Relaxed structures from a DFT study of these cases:
- an O vacancy with added N near the interface of amorphous SiO2 on β-Ga2O3(-201)
- an O vacancy near the interface of amorphous SiO2 on β-Ga2O3(-201)

They can include metastable forms and reference structures, such as a clean host or a free molecule. Learned potentials proposed many of the starting structures, and made any amorphous part.

A periodic cell (Ga60NO155Si33, charge +5), relaxed in r2SCAN:
249
Lattice="10.5862 0 0 0.3246 10.5813 0 0 0 27.0751" pbc="T T T"
Ga 8.017 0.582 0.325
Ga 4.123 6.802 0.275
Ga 10.291 2.885 0.575
Ga 1.777 4.763 0.65
O 9.789 1.113 0.838
O 3.523 5.165 0.901
O 5.837 7.159 0.901
O 8.079 9.392 0.897
O 8.997 6.524 1.044
O 2.077 0.339 1.211
O 1.428 3.05 1.152
Ga 6.4 8.83 1.229
O 10.789 8.87 1.263
O 6.988 1.612 1.425
O 3.075 7.985 1.379
O 4.137 2.385 1.472
O 6.318 4.482 1.473
O 5.168 10.102 1.499
O 9.13 3.822 1.615
O 0.892 5.935 1.75
Ga 0.172 0.087 2.235
Ga 4.576 4.094 2.205
Ga 5.343 1.205 2.287
Ga 7.469 3.228 2.258
Ga 6.607 6.119 2.324
Ga 9.056 8.46 2.253
Ga 3.544 9.607 2.348
Ga 2.488 2.094 2.378
Ga 1.5 7.561 2.378
Ga 9.722 5.458 2.497
O 7.214 8.008 2.979
O 0.809 1.514 3.33
O 1.739 9.322 3.315
O 9.551 10.057 3.266
O 3.508 0.741 3.433
O 5.796 2.869 3.443
O 3.01 3.661 3.437
O 5.123 5.684 3.432
O 10.067 7.298 3.418
O 7.99 5.345 3.451
O 6.336 0.143 3.69
O 8.496 2.321 3.714
O 4.514 8.596 3.727
O 10.692 4.439 3.809
O 2.313 6.609 3.841
Ga 8.039 0.61 4.102
Ga 10.229 2.706 4.096
Ga 1.855 4.861 4.128
Ga 4.062 6.9 4.223
Ga 6.207 9.052 4.212
Ga 3.478 0.921 5.237
Ga 5.633 3.075 5.221
Ga 9.999 7.315 5.25
Ga 1.607 9.416 5.168
Ga 7.812 5.23 5.256
O 7.278 3.599 5.934
O 1.05 7.82 5.943
O 3.229 9.882 5.938
O 0.103 0.012 5.999
O 7.904 0.704 6.038
O 5.102 1.441 5.962
O 10.115 2.826 6.03
O 9.457 5.698 5.98
O 2.348 2.09 6.143
O 4.507 4.261 6.078
O 1.725 4.95 6.056
O 6.655 6.402 6.106
O 3.916 7.062 6.122
O 8.812 8.481 6.068
O 6.067 9.17 6.099
Ga 0.701 1.564 6.963
Ga 8.346 2.455 6.979
Ga 2.933 3.711 6.998
Ga 10.566 4.552 7.006
Ga 2.143 6.684 7.036
Ga 9.461 10.034 6.982
Ga 6.175 0.348 7.073
Ga 5.111 5.781 7.062
Ga 7.272 7.92 7.091
Ga 4.307 8.793 7.079
O 9.515 1.206 8.007
O 1.151 3.344 8.063
O 3.346 5.443 8.071
O 7.683 9.676 8.094
O 6.862 1.865 8.24
O 9.019 3.894 8.242
O 0.615 6.054 8.171
O 5.521 7.597 8.152
O 2.79 8.197 8.208
O 4.905 10.359 8.214
O 1.607 0.545 8.367
O 3.926 2.722 8.399
O 6.091 4.76 8.44
O 8.257 6.864 8.444
O 10.446 9.002 8.387
Ga 3.324 1.041 8.626
Ga 10.007 7.269 8.789
Ga 1.586 9.398 8.822
Ga 5.642 3.05 8.931
Ga 7.828 5.13 8.868
Ga 9.235 1.496 9.767
Ga 0.902 3.614 9.846
Ga 3.201 5.546 9.869
Ga 7.612 9.853 9.905
Ga 5.394 7.707 9.96
O 0.282 1.996 10.483
O 9.256 10.393 10.5
O 3.081 1.145 10.639
O 2.586 3.957 10.562
O 4.798 6.095 10.587
O 7.024 8.254 10.621
O 6.175 0.503 10.734
O 2.067 6.772 10.69
O 9.898 7.421 10.713
O 7.632 5.226 10.811
O 1.593 9.548 10.84
O 5.45 3.209 10.903
O 10.354 4.705 10.856
O 4.338 8.938 11.003
Ga 4.485 0.107 11.232
O 8.272 2.375 11.228
Ga 1.369 0.957 11.556
Ga 8.113 7.114 11.603
Ga 10.357 9.239 11.59
Ga 0.555 6.203 11.67
Ga 2.747 8.166 11.681
Ga 5.774 4.957 11.786
Ga 3.556 2.985 11.891
Ga 8.836 4.199 11.903
Ga 6.495 1.933 12.057
O 10.532 0.276 12.616
O 8.897 8.714 12.631
O 4.708 1.374 12.69
O 6.459 6.477 12.677
Ga 9.168 1.462 12.757
O 2.012 2.296 12.823
O 0.874 7.865 12.811
O 4.21 4.504 12.87
O 8.996 5.974 12.938
O 1.491 5.169 12.964
O 3.707 7.426 13.143
O 9.727 3.144 13.236
O 6.874 3.593 13.2
O 7.559 0.704 13.319
Ga 0.889 3.546 13.677
Ga 3.092 5.751 13.729
Ga 5.512 7.406 13.88
Ga 8.276 9.61 14.068
N 4.039 0.575 14.34
Si 8.377 6.56 14.392
Si 0.569 7.857 14.44
O 7.351 7.965 14.492
Si 6.903 3.815 14.864
O 0.817 9.384 14.873
O 9.714 7.301 14.987
O 7.678 5.267 15.099
O 1.621 6.807 15.06
O 4.543 1.008 15.214
O 0.69 4.166 15.376
O 8.992 0.088 15.55
O 7.591 2.475 15.495
O 5.411 3.883 15.527
O 4.834 7.082 15.47
O 3.087 5.126 15.666
Si 1.435 5.439 15.988
Si 0.369 10.348 16.103
O 0.923 1.125 16.221
O 3.069 2.743 16.314
Si 7.955 1.182 16.406
Si 4.074 4.014 16.444
O 3.829 9.231 16.802
O 6.689 0.287 16.859
Si 4.801 7.908 16.851
Si 1.959 1.957 17.242
O 6.322 8.406 17.151
O 0.835 5.887 17.366
O 0.424 9.431 17.39
O 8.891 1.582 17.624
O 2.913 0.945 18.012
O 4.326 4.441 17.965
O 4.161 7.008 18.02
Si 6.646 9.723 18.044
O 8.122 4.012 18.134
O 1.218 2.916 18.285
Si 3.689 10.016 18.258
O 6.387 5.928 18.683
O 9.03 6.351 18.651
Si 8.448 2.595 18.841
Si 10.641 6.2 18.78
O 5.232 10.047 18.8
Si 4.79 5.768 18.856
Si 0.878 9.132 18.95
O 7.91 9.488 19.001
Si 7.83 5.33 19.06
O 2.469 9.384 19.107
O 0.645 7.588 19.293
O 7.066 2.05 19.476
Si 0.578 3.367 19.744
O 0.421 4.972 19.731
O 9.706 2.664 19.832
O 10.436 10.067 19.772
Si 8.914 9.728 20.288
O 4.265 5.812 20.359
O 7.811 4.869 20.594
Si 6.859 1.491 21.015
O 1.441 2.989 21.015
O 7.986 0.355 21.134
O 5.37 0.895 21.153
O 9.073 8.471 21.281
O 3.238 10.272 21.693
O 7.268 2.67 22.021
Si 7.241 4.286 22.016
Si 4.343 5.535 21.99
Si 4.092 0.767 22.147
O 5.685 4.663 22.189
O 3.497 2.242 22.309
Si 2.294 3.292 22.37
O 2.972 4.756 22.363
O 0.855 8.756 22.497
Si 9.804 8.587 22.746
Si 2.127 9.743 22.817
O 4.484 6.842 22.935
O 8.234 4.864 23.134
O 1.152 0.533 23.346
O 9.323 7.27 23.549
O 9.236 9.928 23.475
O 4.65 0.344 23.599
O 1.348 3.077 23.689
O 3.053 9.147 23.998
Si 8.248 6.167 24.096
O 6.721 6.622 24.22
Si 0.829 1.704 24.381
Si 5.199 7.112 24.401
Si 4.389 9.848 24.634
O 9.832 1.573 24.701
Si 8.94 0.193 24.848
O 5.454 8.673 24.82
O 7.617 0.649 25.634
O 8.695 5.755 25.585
O 4.269 6.516 25.576
O 1.541 1.458 25.846
O 9.914 9.693 25.905
O 4.035 10.563 26.054
O 0.24 7.21 26.303
O 1.807 9.371 26.331
Si 2.22 0.2 26.628
O 10.718 4.628 26.706
Si 9.774 6.028 26.718
Si 0.372 8.769 26.663

A periodic cell (Ga60NO155Si33, charge +3, net moment 2 μB), relaxed in r2SCAN:
249
Lattice="10.5862 0 0 0.3246 10.5813 0 0 0 27.0751" pbc="T T T"
Ga 7.996 0.596 0.34
Ga 4.102 6.817 0.281
Ga 10.268 2.899 0.598
Ga 1.76 4.771 0.67
O 9.774 1.123 0.838
O 3.507 5.173 0.894
O 5.817 7.171 0.904
O 8.057 9.402 0.895
O 8.982 6.548 1.049
O 2.063 0.349 1.217
O 1.41 3.054 1.156
Ga 6.38 8.841 1.26
O 10.77 8.892 1.261
O 6.958 1.633 1.418
O 3.048 7.998 1.379
O 4.114 2.389 1.477
O 6.295 4.489 1.472
O 5.143 10.112 1.506
O 9.092 3.851 1.593
O 0.857 5.962 1.726
Ga 0.151 0.094 2.25
Ga 4.556 4.095 2.213
Ga 5.321 1.216 2.304
Ga 7.447 3.24 2.275
Ga 6.582 6.122 2.33
Ga 9.039 8.464 2.254
Ga 2.473 2.1 2.395
Ga 1.482 7.562 2.398
Ga 3.524 9.615 2.371
Ga 9.701 5.467 2.511
O 7.197 8.012 2.975
O 0.791 1.519 3.333
O 1.715 9.323 3.323
O 9.529 10.061 3.265
O 3.488 0.744 3.449
O 2.991 3.671 3.436
O 7.967 5.343 3.449
O 5.096 5.686 3.428
O 10.05 7.302 3.419
O 5.784 2.876 3.45
O 6.335 0.135 3.668
O 8.502 2.312 3.69
O 4.507 8.581 3.711
O 10.691 4.421 3.782
O 2.301 6.585 3.826
Ga 8.026 0.615 4.127
Ga 10.221 2.7 4.144
Ga 1.841 4.846 4.181
Ga 4.04 6.895 4.242
Ga 6.189 9.057 4.226
Ga 5.605 3.08 5.236
Ga 1.568 9.424 5.189
Ga 3.434 0.934 5.266
Ga 7.786 5.233 5.265
Ga 9.97 7.321 5.263
O 5.082 1.435 5.933
O 7.267 3.588 5.907
O 9.446 5.686 5.947
O 1.033 7.809 5.922
O 3.208 9.871 5.912
O 0.074 0.027 6.014
O 7.887 0.716 6.04
O 8.776 8.499 6.04
O 2.29 2.121 6.112
O 10.096 2.825 6.054
O 4.469 4.253 6.093
O 1.695 4.939 6.08
O 6.614 6.418 6.064
O 3.872 7.052 6.124
O 6.039 9.174 6.087
Ga 0.69 1.567 7.017
Ga 8.315 2.465 7.016
Ga 10.528 4.556 7.048
Ga 9.425 10.043 7.003
Ga 6.133 0.36 7.089
Ga 2.906 3.686 7.052
Ga 5.081 5.789 7.07
Ga 2.107 6.677 7.066
Ga 7.239 7.927 7.083
Ga 4.268 8.8 7.087
O 9.49 1.219 8.043
O 1.124 3.345 8.109
O 3.303 5.415 8.095
O 5.48 7.585 8.12
O 7.655 9.686 8.079
O 6.816 1.876 8.211
O 8.981 3.928 8.211
O 0.569 6.068 8.155
O 2.748 8.196 8.201
O 4.886 10.343 8.18
O 1.635 0.527 8.361
O 3.908 2.659 8.42
O 6.084 4.767 8.383
O 8.241 6.864 8.389
O 10.427 8.992 8.35
Ga 3.342 0.977 8.816
Ga 9.973 7.277 8.812
Ga 5.619 3.075 8.94
Ga 7.799 5.151 8.885
Ga 1.549 9.4 8.851
Ga 9.235 1.443 9.834
Ga 0.907 3.56 9.923
Ga 3.157 5.481 9.909
Ga 5.314 7.726 9.936
Ga 7.542 9.847 9.904
O 0.306 1.92 10.478
O 4.755 6.091 10.538
O 6.973 8.216 10.533
O 9.218 10.328 10.464
O 2.611 3.866 10.608
O 3.052 0.982 10.741
O 1.991 6.704 10.687
O 9.856 7.383 10.706
O 6.114 0.471 10.759
O 5.57 3.31 10.831
O 7.643 5.25 10.798
O 1.507 9.483 10.825
O 10.329 4.639 10.903
O 4.259 8.948 10.924
O 8.292 2.342 11.261
Ga 4.502 0.058 11.541
Ga 1.346 0.915 11.622
Ga 8.03 7.079 11.59
Ga 2.701 8.134 11.614
Ga 10.28 9.194 11.616
Ga 0.478 6.171 11.72
Ga 5.732 4.997 11.773
Ga 6.46 1.995 12.005
Ga 8.773 4.167 11.966
Ga 3.532 2.957 12.061
O 8.72 8.684 12.529
O 10.479 0.225 12.617
O 6.38 6.536 12.624
O 4.716 1.599 12.653
O 0.769 7.858 12.823
Ga 9.15 1.423 12.908
O 1.933 2.28 12.866
O 4.196 4.538 12.879
O 8.983 5.967 12.94
O 1.463 5.143 12.99
O 3.609 7.409 13.076
O 6.945 3.663 13.176
O 7.501 0.75 13.327
O 9.706 3.119 13.303
N 5.563 9.61 13.542
Ga 0.858 3.539 13.736
Ga 3.066 5.771 13.742
Ga 7.69 9.541 13.722
Ga 5.429 7.553 13.801
Si 8.427 6.554 14.429
Si 0.584 7.876 14.47
O 7.371 7.854 14.532
O 5.054 10.214 14.482
Si 6.962 3.834 14.855
O 0.902 9.383 14.906
O 1.66 6.805 15.048
O 9.772 7.256 15.023
O 7.769 5.244 15.133
O 0.711 4.173 15.433
O 4.777 7.149 15.412
O 7.646 2.508 15.495
O 5.471 3.945 15.502
O 9.203 0.307 15.563
O 3.114 5.121 15.693
Si 1.474 5.454 16.005
Si 0.458 10.413 16.093
O 1.082 1.141 16.251
Si 8.076 1.216 16.386
O 3.194 2.734 16.356
Si 4.152 4.026 16.436
O 6.824 0.283 16.828
Si 4.792 7.952 16.801
O 3.82 9.271 16.844
O 6.323 8.431 17.104
Si 2.075 1.977 17.27
O 0.876 5.941 17.374
O 0.495 9.5 17.404
O 8.904 1.666 17.674
O 4.438 4.475 17.957
O 4.192 7.033 17.991
Si 6.709 9.741 17.979
O 2.98 1.005 18.15
O 8.124 4.098 18.155
O 1.283 2.954 18.287
Si 3.753 10.061 18.286
O 9.089 6.404 18.705
Si 4.837 5.818 18.838
O 6.434 6.04 18.751
Si 10.704 6.251 18.793
O 5.317 10.084 18.782
Si 8.454 2.678 18.852
Si 0.944 9.185 18.946
O 7.956 9.479 18.973
Si 7.867 5.406 19.092
O 2.533 9.421 19.15
O 0.705 7.639 19.306
O 7.07 2.152 19.508
Si 0.621 3.409 19.724
O 0.504 5.022 19.739
O 9.726 2.762 19.837
O 10.483 10.094 19.789
O 4.284 5.843 20.344
Si 8.946 9.756 20.251
O 7.848 4.917 20.624
Si 6.884 1.532 21.014
O 1.456 3.01 21.017
O 8.01 0.391 21.089
O 5.398 0.926 21.184
O 9.082 8.514 21.278
O 3.258 10.303 21.712
O 7.294 2.695 22.05
Si 7.263 4.313 22.023
Si 4.361 5.562 21.967
Si 4.112 0.799 22.162
O 5.703 4.689 22.184
O 3.513 2.272 22.324
Si 2.306 3.32 22.364
O 2.991 4.782 22.353
O 0.858 8.789 22.515
Si 9.8 8.632 22.741
Si 2.134 9.775 22.821
O 4.492 6.862 22.93
O 8.242 4.891 23.158
O 1.158 0.566 23.345
O 9.236 9.976 23.472
O 4.651 0.38 23.624
O 9.308 7.318 23.551
O 1.364 3.107 23.692
O 3.053 9.174 24.006
Si 8.248 6.203 24.106
O 6.716 6.637 24.233
Si 0.846 1.734 24.387
Si 5.193 7.132 24.403
Si 4.391 9.869 24.643
O 9.85 1.601 24.716
O 5.459 8.695 24.807
Si 8.947 0.225 24.856
O 7.626 0.685 25.64
O 8.699 5.794 25.593
O 4.259 6.544 25.577
O 1.566 1.478 25.843
O 9.907 9.704 25.897
O 4.037 10.565 26.07
O 0.238 7.231 26.306
O 1.796 9.396 26.327
Si 2.221 0.214 26.64
O 10.707 4.641 26.707
Si 9.775 6.048 26.735
Si 0.364 8.789 26.669

A periodic cell (Ga60NO155Si33, charge +5, net moment 2 μB), relaxed in r2SCAN:
249
Lattice="10.5862 0 0 0.3246 10.5813 0 0 0 27.0751" pbc="T T T"
Ga 8.016 0.603 0.315
Ga 4.126 6.822 0.253
Ga 10.311 2.906 0.547
Ga 1.778 4.802 0.655
O 9.783 1.143 0.84
O 3.532 5.186 0.921
O 5.836 7.183 0.895
O 8.074 9.424 0.912
O 8.98 6.543 1.044
O 1.46 3.068 1.128
O 2.09 0.393 1.195
Ga 6.395 8.854 1.215
O 10.78 8.9 1.258
O 6.961 1.646 1.397
O 3.074 8.012 1.354
O 4.173 2.432 1.534
O 6.311 4.514 1.494
O 5.17 10.145 1.482
O 9.14 3.849 1.576
O 0.88 5.984 1.717
Ga 0.148 0.099 2.233
Ga 7.488 3.253 2.215
Ga 4.58 4.253 2.289
Ga 6.652 6.165 2.317
Ga 9.057 8.476 2.257
Ga 3.539 9.63 2.32
Ga 5.418 1.152 2.374
Ga 2.392 2.109 2.433
Ga 1.502 7.589 2.377
Ga 9.73 5.484 2.498
O 7.221 8.021 2.972
O 0.77 1.536 3.336
O 1.751 9.359 3.3
O 9.556 10.07 3.274
O 3.53 0.82 3.404
O 5.703 2.868 3.414
O 3.011 3.69 3.395
O 8.001 5.35 3.442
O 5.145 5.748 3.444
O 10.074 7.319 3.414
O 6.383 0.127 3.692
O 8.479 2.332 3.673
O 4.533 8.63 3.689
O 0.138 4.435 3.76
O 2.339 6.605 3.799
Ga 10.196 2.739 4.133
Ga 8.075 0.621 4.153
Ga 1.86 4.88 4.173
Ga 4.06 6.955 4.247
Ga 6.224 9.043 4.237
Ga 3.462 0.963 5.248
Ga 5.611 3.103 5.233
Ga 1.589 9.455 5.172
Ga 7.806 5.267 5.26
Ga 9.993 7.351 5.259
O 5.109 1.452 5.912
O 7.277 3.609 5.87
O 9.47 5.713 5.937
O 1.063 7.838 5.903
O 3.237 9.903 5.88
O 0.085 0.055 5.988
O 7.908 0.741 6.045
O 10.101 2.858 6.038
O 8.8 8.527 6.045
O 2.314 2.154 6.085
O 4.483 4.299 6.058
O 1.72 4.977 6.064
O 6.642 6.45 6.07
O 3.906 7.097 6.122
O 6.066 9.197 6.092
Ga 0.701 1.599 6.98
Ga 8.324 2.502 7.011
Ga 2.924 3.732 7.03
Ga 10.545 4.593 7.046
Ga 9.453 10.068 7.009
Ga 6.158 0.389 7.094
Ga 5.106 5.821 7.066
Ga 2.131 6.722 7.066
Ga 7.267 7.957 7.099
Ga 4.295 8.838 7.089
O 9.509 1.25 8.025
O 1.15 3.38 8.085
O 3.34 5.462 8.083
O 0.597 6.104 8.149
O 5.517 7.63 8.141
O 7.682 9.719 8.093
O 6.83 1.917 8.197
O 8.994 3.961 8.201
O 2.774 8.242 8.188
O 4.897 10.391 8.166
O 1.633 0.559 8.324
O 3.933 2.715 8.382
O 6.105 4.797 8.384
O 8.268 6.897 8.407
O 10.454 9.025 8.363
Ga 3.336 1.042 8.732
Ga 10.001 7.308 8.825
Ga 5.637 3.107 8.948
Ga 7.819 5.184 8.894
Ga 1.579 9.435 8.855
Ga 9.271 1.482 9.809
Ga 0.96 3.604 9.901
Ga 3.232 5.531 9.901
Ga 7.601 9.885 9.922
Ga 5.399 7.762 9.961
O 0.327 1.978 10.472
O 9.27 10.375 10.49
O 2.657 3.925 10.594
O 4.823 6.135 10.564
O 7.051 8.263 10.588
O 6.154 0.524 10.727
O 3.051 1.064 10.656
O 2.074 6.762 10.679
O 9.908 7.423 10.726
O 5.561 3.332 10.848
O 7.671 5.279 10.813
O 1.574 9.526 10.838
O 10.385 4.695 10.881
O 4.344 8.986 10.968
O 8.3 2.379 11.233
Ga 4.491 0.155 11.389
Ga 1.379 0.976 11.611
Ga 8.111 7.143 11.642
Ga 2.775 8.171 11.646
Ga 10.362 9.234 11.618
Ga 0.577 6.201 11.699
Ga 5.791 5.028 11.796
Ga 8.836 4.214 11.933
Ga 6.477 2.006 12.02
Ga 3.584 3.019 12.048
O 10.524 0.283 12.624
O 4.726 1.572 12.635
O 8.892 8.715 12.643
O 6.457 6.568 12.67
Ga 9.152 1.469 12.802
O 1.986 2.325 12.843
O 0.866 7.85 12.828
O 4.248 4.584 12.896
O 1.532 5.178 12.992
O 8.998 5.975 12.96
O 3.696 7.465 13.12
O 6.926 3.635 13.192
O 7.553 0.691 13.321
O 9.734 3.15 13.255
Ga 0.888 3.571 13.71
Ga 3.126 5.812 13.792
Ga 5.535 7.554 13.877
N 4.971 9.762 13.896
Ga 8.28 9.609 14.09
Si 8.41 6.543 14.437
Si 0.599 7.832 14.461
O 7.412 7.948 14.553
O 4.816 10.376 14.838
Si 6.922 3.806 14.866
O 0.817 9.364 14.888
O 9.771 7.24 15.025
O 7.704 5.25 15.129
O 1.682 6.803 15.084
O 0.684 4.18 15.407
O 4.801 7.071 15.426
O 7.61 2.46 15.494
O 5.434 3.871 15.524
O 8.983 0.06 15.56
O 3.102 5.081 15.71
Si 1.464 5.43 16.021
Si 0.362 10.33 16.113
O 0.895 1.117 16.214
O 3.103 2.663 16.285
Si 7.937 1.16 16.406
Si 4.094 3.934 16.437
Si 4.752 7.84 16.844
O 6.673 0.263 16.86
O 3.735 9.13 16.856
O 6.261 8.379 17.14
Si 1.969 1.925 17.208
O 0.855 5.908 17.386
O 0.426 9.421 17.408
O 8.881 1.543 17.627
O 2.853 0.89 18.027
O 4.355 4.336 17.974
O 4.145 6.896 17.994
Si 6.602 9.696 18.027
O 8.164 3.988 18.144
O 1.247 2.918 18.248
Si 3.643 9.971 18.279
O 6.391 5.876 18.678
O 9.03 6.334 18.663
Si 8.476 2.566 18.841
Si 4.798 5.679 18.842
Si 10.642 6.186 18.793
O 5.195 10.022 18.797
Si 0.849 9.118 18.974
O 7.861 9.447 18.997
Si 7.841 5.301 19.062
O 2.438 9.357 19.169
O 0.616 7.576 19.333
O 7.084 2.052 19.484
Si 0.61 3.342 19.712
O 0.424 4.946 19.731
O 9.745 2.622 19.822
O 10.383 10.045 19.78
Si 8.859 9.696 20.281
O 4.28 5.757 20.352
O 7.812 4.849 20.603
Si 6.838 1.491 21.008
O 1.496 2.964 20.977
O 7.914 0.308 21.14
O 5.32 0.956 21.128
O 9.032 8.449 21.289
O 3.203 10.297 21.699
O 7.27 2.651 22.033
Si 7.24 4.268 22.02
Si 4.345 5.514 21.985
Si 4.077 0.769 22.152
O 5.685 4.645 22.214
O 3.47 2.223 22.431
Si 2.28 3.288 22.367
O 2.969 4.747 22.368
O 0.826 8.765 22.494
Si 9.776 8.582 22.741
Si 2.096 9.753 22.813
O 4.48 6.827 22.935
O 8.22 4.857 23.149
O 1.113 0.528 23.372
O 9.203 9.921 23.479
O 4.692 0.266 23.559
O 9.315 7.268 23.564
O 1.279 3.096 23.655
O 3.025 9.149 23.991
Si 8.235 6.165 24.099
O 6.716 6.642 24.234
Si 0.775 1.729 24.362
Si 5.178 7.089 24.408
Si 4.367 9.839 24.622
O 9.778 1.594 24.684
Si 8.901 0.205 24.834
O 5.386 8.642 24.898
O 7.581 0.657 25.634
O 8.684 5.75 25.593
O 4.261 6.447 25.574
O 1.476 1.503 25.847
O 9.892 9.732 25.914
O 3.672 0.05 26.008
O 10.801 7.241 26.296
O 1.787 9.405 26.33
Si 2.186 0.242 26.601
O 0.148 4.652 26.697
Si 9.766 6.046 26.716
Si 0.351 8.798 26.656
